Calculated properties

Task: estimate the harmonic transition-state theory on r2SCAN+rVV10//rev-vdW-DF2 result for the reaction MoOBr* → MoO* + Br* on Mo(110) (remark: the same calculation in rev-vdW-DF2 missed its lab check on barriers).
Answer: log10 of the forward rate coefficient in s⁻¹ at 200 °C 9.5, log10 of the forward rate coefficient in s⁻¹ at 300 °C 10.1, log10 of the forward rate coefficient in s⁻¹ at 400 °C 10.5 and 300 °C reverse rate constant per site at unit coverages, log10(k/s⁻¹) 10.8